DFT results

compound  case  theory  shortest bond length O-Ir (to the surface) [Å]  longest bond length O-Ir (to the surface) [Å]  height above the adsorbate-free surface's top heavy atom [Å]
Ir(111)-(2×2)-O (θ = 1/4, fcc sites)  O atom (bonded to 3 Ir of the surface) of adsorbed atomic O, θ = 0.98 nm⁻²  r2SCAN+rVV10  2.01  2.04  0.1